Crystal  Space group  Case  Theory  Remark  Result
LaNi₆Cu₆ intermetallic  #12  neutral Cu vacancy defect (site 3 of 3), 26-atom cell  DFT (LDA)  -  density of states within about 0.4 eV of the Fermi level 0.880 states/eV per atom
FeZnPO₅  #2  -  DFT-HSE06  -  calculated gap between filled and empty levels 3.403 eV; largest spin moment on one atom 4.114 μB
InBP₂  #156  (112̄0) face, 3.6 Å film  r²SCAN+SOC  doubtful: it includes the strain energy of another functional's geometry  surface energy 0.07 J/m2
Rb3CrH6  Fm-3m  (110) surface, 6.2 Å film  PBEsol+DMFT  -  largest lasting moment of a d shell in the paramagnet 3.327 μB; largest instantaneous moment of a d shell 3.502 μB
CaPdAuAg intermetallic  #119  (100) face, 6.3 Å film  DFT-HSE06  -  work function 3.42 eV
titanium vanadium aluminum nitride Ti₅V₃Al₂N₆  #156  Hf-on-Ti substitution (site 3 of 5), 5% Hf  SOGGA11  -  density of states within about 0.4 eV of the Fermi level 0.567 states/eV per atom
NiB  C2/c  neutral H interstitial, 32-atom cell, B-rich  DFT-r2SCAN  -  defect formation energy 1.32 eV
MnAl₂ intermetallic  #70  -  HISS  -  density of states within about 0.4 eV of the Fermi level 0.409 states/eV per atom; spin polarisation near the Fermi level -30.17 %; largest spin moment on one atom 4.260 μB
ZrHfGe₂As₂  #99  neutral Hf-on-Zr antisite defect, 24-atom cell  r²SCAN+rVV10  -  density of states within about 0.4 eV of the Fermi level 0.306 states/eV per atom
CsBr₂F  #123  -  r²SCAN+rVV10  -  volume 32.1 Å³/atom
HfZr4CN4  Imm2  -  DFT-PBEsol  -  elastic Debye temperature 640.9 K
potassium lanthanum tantalum oxide KLaTa₂O₆  #225  F-on-O substitution, 8.33% F  DFT-r2SCAN  -  density of states within about 0.4 eV of the Fermi level 0.271 states/eV per atom
Y₂Pt₄InGa intermetallic  #164  (101̄0) face, 3.8 Å film  DFT-PBEsol  doubtful  density of states within about 0.2 eV of the Fermi level 0.571 states/eV per atom
zirconium niobium antimonide ZrNbSb  #62  (100) face, 7.3 Å film  HSEsol  doubtful: it includes the strain energy of another functional's geometry  surface energy 2.38 J/m2
Mg5GaSn  P4/mmm  -  optB88-vdW  -  density of states within about 0.4 eV of the Fermi level 0.301 states/eV per atom
Ag₂TeS₂Se  #9  Po-on-Te substitution, 1 in 8  r²SCAN+SOC  doubtful: it includes the strain energy of another functional's geometry  substitution energy 0.27 eV
CsLiAg2Br4  I222  -  DFT-PBEsol  -  energy of formation -1.09 eV/atom
thortveitite-type Y₂Si₂O₇  -  Ba-on-Y substitution, 1 in 6  DFT-HSE06  doubtful: it includes the strain energy of another functional's geometry  substitution energy 5.54 eV
Ti2V4W3  P-3m1  -  DFT-PBEsol  -  bulk modulus 215 GPa
TaRhNiZn intermetallic  #119  W-on-Ta substitution, 1 in 8  DFT-PBEsol  -  substitution energy 1.30 eV
TaAuAg intermetallic  -  thin (110)-oriented layer, about 8 Å thick, with Cu for the outermost Ag  DFT-HSE06  -  density of states within about 0.2 eV of the Fermi level 0.476 states/eV per atom
Mo₃ZrS₅Te₃  #156  neutral S interstitial, 36-atom cell  DFT (LDA)  doubtful  net spin moment of the cell 0.001 μB
palladium indium arsenide Pd₃InAs  #1  Ag-on-In substitution (site 1 of 2), 1 in 6  DFT-r2SCAN  -  substitution energy 1.22 eV
Cs4K3RbHg4Te4  P222  -  revM06  doubtful: it includes the strain energy of another functional's geometry  energy of mixing from CsRbHgTe and CsKHgTe in the P4222 structure 4.313 meV/atom